DFT results

crystal, system, method, remark, result
the reaction Si2H6* → 2 SiH3* on Mo(110) precovered with 5.3 Cl per nm², 1.12 nm² cell, RPBE//rev-vdW-DF2, "an adsorbate has partly split; it may split as it lands; the layer rearranges into a higher form than its reference, and a lower one may exist", activation barrier from the adsorbed reactant 0.45 eV
"I atom transfer from adsorbed SiICH2CHCH2 to the Si-terminated CoSi2(111) surface, leaving SiCH2CHCH2*", -, RPBE//rev-vdW-DF2, -, activation barrier from the adsorbed reactant 0.38 eV
CH3NH2* dissociation to CH2NH2* and H* on NiSi(010) with mixed Ni/Si termination (indexed with b < a < c), -, rev-vdW-DF2, this method missed its lab check, activation barrier from the adsorbed reactant 1.37 eV; energy of the transition state relative to the gas-phase reactant -0.06 eV
ligand loss from W(N(CH3)2)2* to give W(N(CH3)2)* and N(CH3)2* on W(110), -, rev-vdW-DF2, this method missed its lab check, activation barrier from the adsorbed reactant 1.28 eV
the reaction HCOO* → CO2* + H* on Ru(10-11), -, rev-vdW-DF2, this method missed its lab check, activation barrier from the adsorbed reactant 0.58 eV
dissociation of adsorbed CF3C(O)CC(CF)O into CC(O)CC(CF3)O* and F* on Al-terminated θ-CuAl2(001), -, r²SCAN+rVV10//rev-vdW-DF2, the same calculation in rev-vdW-DF2 missed its lab check; the surface itself rearranges, activation barrier from the adsorbed reactant 0.41 eV
the reaction CH3CCH2* → CH2CCH2* + H* on Al/Ir-terminated IrAl(110), -, optB88-vdW//rev-vdW-DF2, the same calculation in rev-vdW-DF2 missed its lab check, activation barrier from the adsorbed reactant 0.71 eV
"H atom transfer from adsorbed AlHF2 to the Al-terminated Al3Ta(110) surface, leaving AlF2*", -, rev-vdW-DF2, this method missed its lab check; the top lies below the separated reactants or products, activation barrier from the adsorbed reactant 0.59 eV; energy of the transition state relative to the gas-phase reactant -1.50 eV
reaction Al(hfac)(CH3)* → Al(hfac)* + CH3* on Rh(111), hfac: hexafluoroacetylacetonate, rev-vdW-DF2, this method missed its lab check, activation barrier from the adsorbed reactant 0.69 eV
the reaction SiClN(CH3)2* → N(CH3)2* + SiCl* on Ni-terminated δ-Ni2Si(100) (axes b < a < c), -, RPBE//rev-vdW-DF2, -, activation barrier from the adsorbed reactant 1.10 eV
cyclo[CH(O)CHCH2CHCHCH]_ads → cyclo[CCH(O)CHCH2CHCH]_ads + H_ads at the iridium (211) surface, -, optB88-vdW//rev-vdW-DF2, the same calculation in rev-vdW-DF2 missed its lab check, activation barrier from the adsorbed reactant 1.12 eV
"H atom transfer from adsorbed CH3NH to the Al-terminated Al3Ti(110) surface, leaving CH3N*", -, r²SCAN+rVV10//rev-vdW-DF2, the same calculation in rev-vdW-DF2 missed its lab check, activation barrier from the adsorbed reactant 0.93 eV
"SiH3SiH2(ads) → SiH3(ads) + SiH2(ads) on IrSi(011) with Si termination, axes b < a < c", -, r²SCAN+rVV10//rev-vdW-DF2, the same calculation in rev-vdW-DF2 missed its lab check; an adsorbate has partly split; further bonds break past the saddle, activation barrier from the adsorbed reactant 0.70 eV
*COOH → *CO2 + *H over Co(0001), -, rev-vdW-DF2, this method missed its lab check, activation barrier from the adsorbed reactant 0.99 eV
Ti(NH2)F* → Ti(NH)F* + H* on N/Ti-terminated TiN(100), -, RPBE//rev-vdW-DF2, "the barrier may be too low, as DFT didn't follow the whole path", activation barrier from the adsorbed reactant 0.85 eV
splitting of adsorbed MoCl2 into adsorbed MoCl and one chlorine adatom on the silicon-terminated (10-11) plane of hexagonal MoSi2, -, RPBE//rev-vdW-DF2, "a bond is so stretched that an adsorbate may be little more than its pieces; the barrier may be too low, as DFT didn't follow the whole path; the barrier may be far too high, as the path may not begin at the reactant's lowest pose; the path may not begin at the reactant's pose", activation barrier from the adsorbed reactant 0.53 eV